{"formula": "CoFe", "sg": "Pm-3m", "xc": "AM05", "electronic density of states near the Fermi level (within about 0.2 eV) [states/eV per atom]": 0.689, "spin polarization ratio near the Fermi energy [%]": -58.92, "maximum local spin moment [Bohr magnetons]": 2.724, "expt.": "ordered moment = 2.9 μB (for Fe)"}
{"formula": "ordered Hf0.5Zr0.5N", "sg": "P-6m2", "xc": "GGA-PBEsol", "electronic density of states near the Fermi level (within about 0.2 eV) [states/eV per atom]": 0.257}
{"formula": "RuCoSi2", "sg": "P21", "xc": "GGA-PBEsol", "electronic density of states near the Fermi level (within about 0.2 eV) [states/eV per atom]": 0.567, "spin polarization ratio near the Fermi energy [%]": -13.13, "maximum local spin moment [Bohr magnetons]": 0.591}
{"formula": "ZrN", "sg": "P63/mmc", "case": "+2.25% shear, axes [11-20] and [0001]", "xc": "r2SCAN meta-GGA", "electronic density of states near the Fermi level (within about 0.2 eV) [states/eV per atom]": 0.262}